Computed values

At the DFT-PBEsol level, ordered In1.5Al1.5N2As (space group P3m1, no. 156) shows a formation energy from the elements of -0.28 eV atom⁻¹.
According to PET-OMat-S (machine-learned potential), AgNiAl2 (space group P-6m2) has a formation energy from the elements of -0.26 eV atom⁻¹.
According to DFT-PBEsol, Ni2Ge (dinickel germanide) (space group P63/mmc, no. 194) has a formation energy from the elements of -0.30 eV atom⁻¹. Experimentally, Ni2Ge (Pnma) has a formation enthalpy of -110.1 kJ/mol.
According to DFT-PBE, BaCaAu2Si2 (space group Pmm2) has a formation energy from the elements of -0.58 eV atom⁻¹.
According to PBE+D3(BJ), ordered InTe0.5Se0.5 (space group Cm, no. 8) (Cm chemical order, 48% hetero-pairs) has a formation energy from the elements of -0.36 eV atom⁻¹.
At the DFT-PBE level, Ca3 Ni1 P4 Pd6 (space group C2/m, no. 12) shows a formation energy from the elements of -0.79 eV atom⁻¹.
At the MACE-MPA-0 (machine-learned potential) level, ordered Ge0.5Sn0.5Pb2C2 (space group Imm2, no. 44) shows a formation energy from the elements of 1.09 eV atom⁻¹.
According to DFT (LDA), Mo3 Nb1 S8 (space group P-6m2, no. 187) has a formation energy from the elements of -1.22 eV atom⁻¹.
According to WC, Mo1 Sn1 Te8 Zr2 (space group P2/m, no. 10) has a formation energy from the elements of -0.45 eV atom⁻¹.
According to PBE+U, Gd2 Pd2 Sn1 (space group P4/mbm, no. 127) has a formation energy from the elements of -0.87 eV atom⁻¹.
According to SevenNet-0 (machine-learned potential), C3 Ge1 Si4 (space group P-43m, no. 215) has a formation energy from the elements of 0.09 eV atom⁻¹.
According to PET-OMAD-S (machine-learned potential), In1 Mo3 S3 (space group P63/m, no. 176) has a formation energy from the elements of -0.56 eV atom⁻¹.
According to SevenNet-l3i5 (machine-learned potential), O6 Pb1 Sn1 Ti2 (space group R-3, no. 148) has a formation energy from the elements of -2.14 eV atom⁻¹.
According to PW91, AuAsO2 (space group R-3m) has a formation energy from the elements of -0.47 eV atom⁻¹.
According to PBE+D3(BJ), ordered Mg0.75Zn0.25SiN2 (space group P1, no. 1) (remark: doubtful: it includes the strain energy of another functional's geometry) has a formation energy from the elements of -1.20 eV atom⁻¹.
According to DFT-PBEsol, ordered Hf1.5Zr1.5N2 (space group C2/m, no. 12) (remark: doubtful: it includes the strain energy of another functional's geometry) has a formation energy from the elements of -1.77 eV atom⁻¹.